DFT results

Calculations on hexagonal BiTi (P6_3/mmc) (initial structure: P63/mmc) with optB88-vdW (remark: doubtful: it includes the strain energy of another functional's geometry) yield an energy per atom referenced to the CsCl-type structure of -147.4 meV/atom.